With r2SCAN, we obtain for Pb2CoLa6 (Fm-3m) a bulk modulus K of 38 GPa.